DFT results

Pt2Nb2Ca (Fmmm, orthorhombic); PET-OMAD-S (machine-learned potential) (remark: doubtful: it relaxed to a cell whose proportions differ from the given one's by over 8%); volume: 19.7 Å³/atom
Ca4K2RbCsSb4 (I4mm, tetragonal); vdW-DF2; volume: 42.8 Å³/atom